DFT results

At the PET-OMat-S (machine-learned potential) level, Ag2MnCl4 (space group I-4) shows a volume of 28.8 Å³/atom.